DFT results

AuRhTa2 (space group P4/mmm) / r2SCAN / unscreened Drude plasma frequency ħω_p 6.14 eV / minimum principal-axis bare plasma energy ħω_p,min 5.03 eV / energy of the lowest-lying plasmon 13.51 eV / quasi-static Q_LSPR (−ε_1/ε_2) at 633 nm 0.22 / fraction of incident sunlight absorbed by an opaque specimen 36 % / visible light transmittance of a 10 nm film 20 %
CCo2GaMn (space group P4/mmm) / r2SCAN / unscreened Drude plasma frequency ħω_p 1.94 eV / energy of the lowest-lying plasmon 16.93 eV / fraction of incident sunlight absorbed by an opaque specimen 51 % / visible light transmittance of a 10 nm film 25 % / mean interband ε″ (800–2500 nm) 27
Ca3Pd5Ga2 (space group P4/mbm) / r2SCAN / unscreened Drude plasma frequency ħω_p 4.69 eV / minimum principal-axis bare plasma energy ħω_p,min 3.15 eV / energy of the lowest-lying plasmon 9.35 eV / quasi-static Q_LSPR (−ε_1/ε_2) at 633 nm 0.95 / fraction of incident sunlight absorbed by an opaque specimen 31 % / visible light transmittance of a 10 nm film 43 %
Ag3Ca2InZn4 (space group P-4m2) / r2SCAN / unscreened Drude plasma frequency ħω_p 5.71 eV / minimum principal-axis bare plasma energy ħω_p,min 3.99 eV / energy of the lowest-lying plasmon 10.31 eV / quasi-static Q_LSPR (−ε_1/ε_2) at 633 nm 2.3 / fraction of incident sunlight absorbed by an opaque specimen 20 % / visible light transmittance of a 10 nm film 40 %
Y2Rh3Zn (space group R-3m) / r2SCAN / unscreened Drude plasma frequency ħω_p 4.12 eV / minimum principal-axis bare plasma energy ħω_p,min 3.86 eV / energy of the lowest-lying plasmon 10.70 eV / fraction of incident sunlight absorbed by an opaque specimen 39 % / visible light transmittance of a 10 nm film 18 % / hyperbolic bandwidth 0.00 eV
AlInLaY (space group P4mm) / r2SCAN / unscreened Drude plasma frequency ħω_p 3.55 eV / minimum principal-axis bare plasma energy ħω_p,min 3.15 eV / energy of the lowest-lying plasmon 12.27 eV / quasi-static Q_LSPR (−ε_1/ε_2) at 633 nm 0.18 / fraction of incident sunlight absorbed by an opaque specimen 39 % / visible light transmittance of a 10 nm film 19 %
MoN4Ti3 (space group Pm-3m) / r2SCAN / unscreened Drude plasma frequency ħω_p 7.53 eV / energy of the lowest-lying plasmon 12.71 eV / quasi-static Q_LSPR (−ε_1/ε_2) at 633 nm 2.3 / fraction of incident sunlight absorbed by an opaque specimen 22 % / visible light transmittance of a 10 nm film 50 % / mean interband ε″ (800–2500 nm) 27
B6Ni3Yb2 (space group Cmmm) / r2SCAN / unscreened Drude plasma frequency ħω_p 2.07 eV / minimum principal-axis bare plasma energy ħω_p,min 1.60 eV / energy of the lowest-lying plasmon 19.15 eV / quasi-static Q_LSPR (−ε_1/ε_2) at 633 nm 0.30 / fraction of incident sunlight absorbed by an opaque specimen 40 % / visible light transmittance of a 10 nm film 26 %
Pd10SrY (space group Pmmm) / r2SCAN / unscreened Drude plasma frequency ħω_p 4.28 eV / minimum principal-axis bare plasma energy ħω_p,min 3.35 eV / energy of the lowest-lying plasmon 7.51 eV / quasi-static Q_LSPR (−ε_1/ε_2) at 633 nm 0.42 / fraction of incident sunlight absorbed by an opaque specimen 36 % / visible light transmittance of a 10 nm film 25 %
Sc2Pt9Au (space group P4/mmm) / r2SCAN / unscreened Drude plasma frequency ħω_p 4.73 eV / minimum principal-axis bare plasma energy ħω_p,min 3.51 eV / fraction of incident sunlight absorbed by an opaque specimen 35 % / visible light transmittance of a 10 nm film 12 % / hyperbolic bandwidth 0.00 eV / mean interband ε″ (800–2500 nm) 45
BaMg6Zn2 (space group P4/mmm) / r2SCAN / unscreened Drude plasma frequency ħω_p 5.49 eV / minimum principal-axis bare plasma energy ħω_p,min 4.80 eV / energy of the lowest-lying plasmon 10.48 eV / quasi-static Q_LSPR (−ε_1/ε_2) at 633 nm 0.87 / fraction of incident sunlight absorbed by an opaque specimen 22 % / visible light transmittance of a 10 nm film 21 %
C2NbSn2Zr3 (space group P3m1) / r2SCAN / unscreened Drude plasma frequency ħω_p 4.43 eV / minimum principal-axis bare plasma energy ħω_p,min 3.01 eV / energy of the lowest-lying plasmon 17.41 eV / fraction of incident sunlight absorbed by an opaque specimen 46 % / visible light transmittance of a 10 nm film 27 % / hyperbolic bandwidth 0.00 eV
CuLaNi (space group Pmma) / r2SCAN / unscreened Drude plasma frequency ħω_p 3.70 eV / minimum principal-axis bare plasma energy ħω_p,min 3.08 eV / energy of the lowest-lying plasmon 11.04 eV / quasi-static Q_LSPR (−ε_1/ε_2) at 633 nm 0.27 / fraction of incident sunlight absorbed by an opaque specimen 40 % / visible light transmittance of a 10 nm film 25 %
Hf2Mg2Sc3 (space group Cmmm) / r2SCAN / unscreened Drude plasma frequency ħω_p 2.48 eV / minimum principal-axis bare plasma energy ħω_p,min 1.82 eV / energy of the lowest-lying plasmon 13.60 eV / quasi-static Q_LSPR (−ε_1/ε_2) at 633 nm 0.11 / fraction of incident sunlight absorbed by an opaque specimen 42 % / visible light transmittance of a 10 nm film 23 %
In2Mg5 (space group Cmcm) / r2SCAN / unscreened Drude plasma frequency ħω_p 6.24 eV / minimum principal-axis bare plasma energy ħω_p,min 5.02 eV / energy of the lowest-lying plasmon 11.38 eV / quasi-static Q_LSPR (−ε_1/ε_2) at 633 nm 1.3 / fraction of incident sunlight absorbed by an opaque specimen 19 % / visible light transmittance of a 10 nm film 14 %
Ge2HfPt7 (space group I4/mmm) / r2SCAN / unscreened Drude plasma frequency ħω_p 4.26 eV / minimum principal-axis bare plasma energy ħω_p,min 3.87 eV / energy of the lowest-lying plasmon 21.15 eV / fraction of incident sunlight absorbed by an opaque specimen 44 % / visible light transmittance of a 10 nm film 14 % / hyperbolic bandwidth 0.00 eV